First-principles data

At the rVV10 level, Si2TiS3Se3 (P3m1) (remark: without LO-TO splitting) shows a maximum zone-center phonon frequency (no LO-TO splitting) of 494 cm⁻¹.
At the DFT (LDA) level, MnAl2S2Se2 (P1) shows a largest atomic spin magnetic moment of 4.545 μB.
According to PET-OMat-S (machine-learned potential), Al7P4As2Sb (R3m) has an elastic stiffness c44 of 35.95 GPa, a Poisson's ratio from the Hill-averaged bulk and shear moduli of 0.263, an empirical-model Hv of 6.016 GPa, a longitudinal wave velocity of the polycrystalline aggregate of 6.375 km/s, a shear sound speed (polycrystalline) of 3.617 km/s and a Debye temperature from elastic constants of 422.5 K.
At the DFT-HSE06 level, intermetallic TaMo5Rh2 (P-4m2) (in the unit cell of TaV5Rh2) shows a D(E) averaged from about 0.2 eV below to about 0.2 eV above E_F of 0.829 states/eV per atom.
According to DFT-PBEsol, LuMoO4I (C2/m) has a G_VRH of 22.50 GPa, a VRH-averaged elastic modulus E of 61.41 GPa, a Poisson's ratio from the Hill-averaged bulk and shear moduli of 0.365, a longitudinal wave velocity of the polycrystalline aggregate of 4.221 km/s and a shear sound speed (polycrystalline) of 1.949 km/s.
At the DFT-r2SCAN level, the indium telluride In2Te (R-3m) (remark: without LO-TO splitting) shows a maximum zone-center phonon frequency (no LO-TO splitting) of 123 cm⁻¹.
According to DFT-HSE06, the yttrium gold germanide YAu2Ge2 (I4/mmm) (in the unit cell of YPd2Ge2) has a D(E) averaged from about 0.2 eV below to about 0.2 eV above E_F of 0.188 states/eV per atom.
At the DFT-PBEsol level, Na2ZnGeTe4 (I-4) shows a ΔH_f of -0.43 eV atom⁻¹.
At the DFT-PBEsol level, intermetallic TiMo (Imma) shows a ρ(300 K) of 26.3 uOhm cm.
At the DFT-HSE06 level, sinoite (disilicon dinitride oxide) ((100) in-plane biaxial strain of -0.8%) shows a calculated minimum vertical band gap of 6.689 eV.
According to DFT-PBEsol, YCuIn3 (I4mm) has a bulk modulus K of 75 GPa.
According to GW (G0W0 from r2SCAN), YHOSe (P21/m) has a calculated minimum vertical band gap of 4.369 eV.